First-principles data

We ran r2SCAN on MnFeSn4 [P4/m] and found that its computed bandgap is 0.00 eV. We ran r2SCAN on Ge7Si9 [P1] and found that its bulk modulus K is 86 GPa. When Li8Zn4GaGe2VS16 [P-42m] is calculated with HSE06, the computed bandgap is 2.72 eV. We ran r2SCAN on Nd2Ni2In [P4/mbm] and found that its bulk modulus K is 77 GPa. We ran HSE06 without dispersion (on r2SCAN+rVV10's structures) on ScSbO3 [R-3] (scheme: MBD-FI, parts: layers) and found that its HSE06 exfoliation energy without dispersion correction is -2.9 meV Å⁻². When Zr7VFeNi7As8 [Pm] is calculated with r2SCAN, the elastic shear modulus is 72 GPa and the E-modulus is 188 GPa. We ran HSEsol on AlGa8Be6Si6B3N24 [P1] and found that its volume per atom is 8.8 Å^3/atom. We ran HSE06 on Al4GaN5 [I-4] and found that its computed bandgap is 4.59 eV. When the (102) Na3BO4 surface [P2_1/c] is calculated with r2SCAN, the surface energy γ is 0.48 J/m^2. When MoZr2Si4As2 [I4/mmm] is calculated with r2SCAN, the magnetization M is 0.00 μB/atom. When a neutral Zn vacancy in ZnNa2H2Te [Pnma] is calculated with r2SCAN+rVV10, the vacancy-induced change in total magnetic moment is 0.00 μB. We ran r2SCAN on Al5Rh3NiO [P-4m2] and found that its volume per atom is 12.8 Å^3/atom.